Task: estimate the r²SCAN+rVV10 result for FeCoPt2 [#123].
Answer: magnetization M 1.50 μ_B/atom

Task: estimate the DFT (r2SCAN) result for Pd2B [#141].
Answer: magnetization M 0.00 μ_B/atom

Task: estimate the PBE0 result for NaSrFeIrO6 [#146].
Answer: magnetization M 0.00 μ_B/atom

Q: What does r²SCAN+U give for Fr2NiPdF6 [#123]?
A: The magnetization M is 0.00 μ_B/atom.